DFT results

Compound, Symmetry, Case, experimental value, Method, Remark, Result
hexagonal ZrTiGe, P-62m, -, -, GGA-PBEsol, -, E_f -0.8 eV atom⁻¹
tetragonal Hf2Si, I4/mcm, (001) in-plane biaxial strain of +1.2%, -, PET-OMAD-S (machine-learned potential), -, strain energy per atom 3.896 meV per atom; half-trace of the in-plane stress tensor (compression negative) 2.806 GPa
full-Heusler TiCo2Sn, -, -, "saturation moment per atom 0.5 μB (low temperature compared to Tc, SQUID magnetometry)", HSE12, doubtful, net magnetic moment μ 0.5 μB/atom
InGaPSb, P2221, -, -, r²SCAN, -, highest zone-center phonon frequency of the computed cell 299.9 1/cm
tetragonal LaAuZn2Ga, I-4m2, -, -, PBEsol+SOC, -, density of electronic states g(E) within roughly 0.2 eV on either side of the Fermi level 0.692 states/eV per atom
monoclinic ordered In0.5Ga0.5Se, C2/c, -, -, r2SCAN+rVV10, -, E_f -0.6 eV atom⁻¹
orthorhombic K2TaNbO6, Imm2, -, -, HISS, -, calculated E_g (direct) 4.283 eV
monoclinic Zn2Sn2Se3Te, Cm, -, -, r²SCAN, -, electron band mass 0.35 m_e
AgTlS, P3m1, on the lattice of KTlS, -, GW (G0W0@HSE06), -, calculated E_g (direct) 1.096 eV
CaTiPt2Sn, I-4m2, on the lattice of CaTiPt2Al, -, HSE06, -, density of electronic states g(E) within roughly 0.2 eV on either side of the Fermi level 0.524 states/eV per atom
hexagonal PdMg5, P-62m, -, -, GGA-PBEsol, -, cell volume per atom 19 Å³/atom
rhombohedral Ga3AlP2Sb2, R3m, uniaxially strained by +2.4% along [11-20], -, GGA-PBEsol, -, cell volume per atom 25 Å³/atom
cubic ordered Al0.75In0.25As, P-43m, at p = 6 GPa, -, GFN1-xTB (tight binding), -, cell volume per atom 21 Å³/atom
Al4P2AsSb, I-4, -, -, PET-OMAD-S (machine-learned potential), -, cell volume per atom 23 Å³/atom
tetragonal CdSiN2, I-42d, "ε_biax = +2.4% in the (001) plane, all other strains zero", -, GGA-PBEsol, -, calculated E_g (direct) 2.048 eV
Ti2InZn, P4/mmm, -, -, r²SCAN, -, resistivity ρ at 300 K 45 μΩ-cm
orthorhombic CaPd2GeAs, Fmm2, -, -, SCAN, -, density of electronic states g(E) within roughly 0.4 eV on either side of the Fermi level 0.452 states/eV per atom
Ca5SeS3Te, Cm, -, -, r²SCAN, doubtful, electron band mass 0.41 m_e
cubic YAg, Pm-3m, -, "band gap 0 eV (B2 (CsCl type), a metal, no gap)", r²SCAN, -, calculated electronic band gap 0.0 eV
trigonal NiS2, P-3m1, -, -, rVV10, -, density of electronic states g(E) within roughly 0.2 eV on either side of the Fermi level 0.457 states/eV per atom; mean Fermi velocity ⟨v_F⟩ 3.849 10⁵ m/s
rhombohedral PdPbF6, R-3m, -, -, r²SCAN, doubtful: two programs disagree under PBEsol, lowest zone-centre optic mode frequency (negative when imaginary) -62.46 1/cm
tetragonal HfIr2Ga, I4/mmm, (001) in-plane biaxial strain of -2.4%, -, r²SCAN, without LO-TO splitting, highest-frequency Γ mode without LO–TO splitting 213 1/cm
trigonal SrIrRhO6, P312, -, -, GGA-PBEsol, -, E_f -1.3 eV atom⁻¹
antiperovskite Sr3SnO, Pm-3m, -1.6% uniaxial strain along [001], -, PBEsol+D3, without LO-TO splitting, highest-frequency Γ mode without LO–TO splitting 308 1/cm